First-principles data

orthorhombic Mo3VB4 (Cmc21), 40% unlike-species pairs, Cmc21 ordering
functional: HSE06
remark: doubtful: it includes the strain energy of another functional's geometry
energy relative to the Pm order: 4.907 meV/atom

rhombohedral Ga4TeSe3 (R3m)
functional: PBEsol+D3
remark: doubtful: it includes the strain energy of another functional's geometry
energy relative to the Pm order: -5.088 meV/atom

rhombohedral Na2Sb2SeS3 (R-3m)
functional: HSE06
remark: doubtful: the cell's symmetry or starting geometry may have kept it from a lower structure
energy relative to the Pm order: 11.40 meV/atom

In4N3P (Cc)
functional: GFN1-xTB (tight binding)
energy relative to the Pm order: 0.931 meV/atom

Mg2ZnHgTe4 (Amm2)
functional: HSE06
energy relative to the Pm order: -0.573 meV/atom

triclinic Bi2Sn2InTl (P1)
functional: HSE06
remark: doubtful: it includes the strain energy of another functional's geometry
energy relative to the Pm order: -3.632 meV/atom

triclinic ZrMgK2Se3S (P1)
functional: HSE06
energy relative to the Pm order: 4.529 meV/atom